Calculated properties

When GaSc2N3 [Imm2] is calculated with DFT (PBEsol), the atomic volume is 13 Å3/atom.
When Ni₂LaO₄ [I4₁/a] is calculated with rMS-RPBEl, the theoretical band gap is 0.0 eV.
When Pt₃Re [P6₃/mmc] is calculated with HSE06 hybrid DFT, the ΔHf is 0.0 eV/atom.
We ran DFT (PBEsol) on FeCo2Ge4 [C2/m] (+0.8% biaxial strain in the (001) plane) and found that its density of electronic states g(E) within roughly 0.2 eV on either side of the Fermi level is 0.561 states/eV per atom, its electron spin polarization in an energy window around EF is -25.39 %, its highest spin magnetic moment among all atomic sites is 0.353 μ_B, its energy relative to the unstrained structure is 1.336 meV per atom and its mean biaxial stress (tension positive) is 1.821 GPa.